We ran PBE on SnC3O8 in Cmmm (remark: doubtful: the gap is so narrow that the bands may be inverted) and found that its hole effective mass mh* harmonically averaged over directions is 0.692 m₀. We ran PBE on Al2BiScO6 in R3 and found that its hole effective mass mh* harmonically averaged over directions is 1.741 m₀. We ran r²SCAN on an atomically thin sheet of Pt2TiS2Se4 (uniaxially strained by +2% along a shortest lattice vector) and found that its hole effective mass mh* harmonically averaged over directions is 0.400 m₀, its strain energy per atom is 3.437 meV per atom and its σ2D (uniaxial, tensile positive) is 1.556 N/m. We ran MS2 on TiHf3O8 in P-43m (remark: doubtful) and found that its hole effective mass mh* harmonically averaged over directions is 2.507 m₀. When a sheet of SnSe2 (+3% biaxial strain in its plane) is calculated with r²SCAN (remark: doubtful), the hole effective mass mh* harmonically averaged over directions is 0.432 m₀. We ran optB88-vdW on SnZrPb2O6 in I4/m and found that its hole effective mass mh* harmonically averaged over directions is 0.866 m₀. We ran vdW-DF-cx on Al2GaInS6 in Cm (remark: doubtful) and found that its hole effective mass mh* harmonically averaged over directions is 1.027 m₀. We ran vdW-DF on Hg4Te2SeS in Cm (at the lattice parameters of In4Te2SeS) (remark: doubtful) and found that its hole effective mass mh* harmonically averaged over directions is 0.533 m₀.